crystal, theory, density of states within about 0.2 eV of the Fermi energy [states/eV per atom], avg. Fermi velocity vF [10⁵ m/s]
fcc In, PW91, 0.454, 14.18